Calculated properties

Ti3Ta2NbMn3Ru3 (space group Cmm2) by HSE06 -> DOS near EF (about ±0.4 eV) 0.184 states/eV per atom
La6N2Se3S (space group C2) by r2SCAN -> DOS near EF (about ±0.4 eV) 0.427 states/eV per atom
CuNi3 (space group Fmmm) by r²SCAN+rVV10 -> DOS near EF (about ±0.4 eV) 0.951 states/eV per atom, DOS spin polarization near EF -66.73 %, largest single-site spin moment (m_max) 0.741 μB
Ti3Sn2S5Se5 (space group P3m1), external pressure of 6 GPa by r²SCAN+SOC -> DOS near EF (about ±0.4 eV) 0.229 states/eV per atom
Y3Au3Ag3Al2Ga (space group Imm2), +3.6% uniaxial strain parallel to [001] by rev-vdW-DF2 -> DOS near EF (about ±0.4 eV) 0.376 states/eV per atom
Ti3PtS3Se5 (space group P3m1) by LDA -> DOS near EF (about ±0.4 eV) 0.320 states/eV per atom
CrHfAs2 (space group P-3m1) by PBEsol -> DOS near EF (about ±0.4 eV) 0.479 states/eV per atom, arithmetic mean of the Voigt and Reuss shear moduli 71.44 GPa, VRH Young's modulus 179.5 GPa, elastic stiffness coefficient c11 181.0 GPa, elastic stiffness coefficient c12 78.29 GPa, elastic stiffness coefficient c13 98.18 GPa
Sn5Ge4Si (space group I-4) by optB86b-vdW -> DOS near EF (about ±0.4 eV) 0.064 states/eV per atom, mixing enthalpy with respect to I-4 Ge9Si and I-4 Sn9Si 25.75 meV per atom
ScTaAu8 (space group P4/m) by r2SCAN -> DOS near EF (about ±0.4 eV) 0.352 states/eV per atom, Γ-point frequency of the computational cell's topmost phonon branch 221.1 cm^-1
Nb2SeS3 (space group P-3m1) by r²SCAN+rVV10 -> DOS near EF (about ±0.4 eV) 0.515 states/eV per atom, mixing enthalpy with respect to P-3m1 NbSe2 and P-3m1 NbS2 -0.535 meV per atom
MgCr2O5 (space group Cmcm), in the unit cell of MgV2O5 by r²SCAN+rVV10 -> DOS near EF (about ±0.4 eV) 0.304 states/eV per atom, DOS spin polarization near EF 100 %, largest single-site spin moment (m_max) 1.691 μB
Ti5NbN6 (space group P-3m1) by HISS -> DOS near EF (about ±0.4 eV) 0.323 states/eV per atom
MoVN2 (space group P-6) by LDA (VWN) -> DOS near EF (about ±0.4 eV) 0.453 states/eV per atom
LaPb3 (space group R-3m) by HISS (remark: doubtful) -> DOS near EF (about ±0.4 eV) 0.547 states/eV per atom
In3AlN2Sb2 (space group Pm) by HSE06 -> DOS near EF (about ±0.4 eV) 0.205 states/eV per atom
Ti2WC2Si (space group P63mc) by WC -> DOS near EF (about ±0.4 eV) 0.364 states/eV per atom
Cr4AlInB4 (space group C2/m) by PBEsol -> DOS near EF (about ±0.4 eV) 0.642 states/eV per atom, arithmetic mean of the Voigt and Reuss shear moduli 134.9 GPa, VRH Young's modulus 336.0 GPa, Γ-point frequency of the computational cell's topmost phonon branch 898.6 cm^-1, mixing enthalpy with respect to Cmmm Cr2AlB2 and Cmmm Cr2InB2 35.36 meV per atom, VRH Poisson's ratio 0.246
TaNbCr4C4N2 (space group Imm2) by HSE06 -> DOS near EF (about ±0.4 eV) 0.168 states/eV per atom, mixing enthalpy with respect to Amm2 NbCr2C2N and Amm2 TaCr2C2N 0.086 meV per atom
Ti2Se3Te (space group P-6m2) by MS2 -> DOS near EF (about ±0.4 eV) 0.542 states/eV per atom
Pd3O4 (space group Cmmm) by PBEsol -> DOS near EF (about ±0.4 eV) 0.456 states/eV per atom, Γ-point frequency of the computational cell's topmost phonon branch 547.2 cm^-1
antiperovskite Co3InN by PBEsol+SOC -> DOS near EF (about ±0.4 eV) 0.823 states/eV per atom, largest single-site spin moment (m_max) 0.887 μB, maximum absolute local orbital moment 0.043 μB
SnGe7C4 (space group P3m1), +1% uniaxial strain along [11-20] by PBEsol -> DOS near EF (about ±0.4 eV) 0.169 states/eV per atom, strain-induced change in total energy 0.865 meV per atom, longitudinal stress in uniaxial tension (+) or compression (−) 1.683 GPa
Pt2Pd2Co3Ni (space group C2/m) by r2SCAN -> DOS near EF (about ±0.4 eV) 0.800 states/eV per atom, DOS spin polarization near EF -63.89 %, Γ-point frequency of the computational cell's topmost phonon branch 257.0 cm^-1, largest single-site spin moment (m_max) 2.233 μB
La3AlC (space group Pm-3m) by PBEsol -> DOS near EF (about ±0.4 eV) 0.810 states/eV per atom, arithmetic mean of the Voigt and Reuss shear moduli 35.38 GPa, VRH Young's modulus 88.63 GPa, elastic stiffness coefficient c11 110.5 GPa, elastic stiffness coefficient c12 34.30 GPa, elastic stiffness coefficient c44 33.68 GPa